Calculated properties

According to hybrid DFT (HSE06), tetragonal LaCePt8In2 (No. 115) has a theoretical band gap of 0.00 eV.

According to HSE06+D3(BJ), orthorhombic InSbTe3 (No. 62) has a theoretical band gap of 0.89 eV.

According to PBEsol+DMFT, the (001) surface of YNiO3 (Pnma) (10.3 Å film) has a theoretical band gap of 0.00 eV.

According to HSE06+D3(BJ), monoclinic TaMo3SeS5Te2 (No. 8) has a theoretical band gap of 0.00 eV.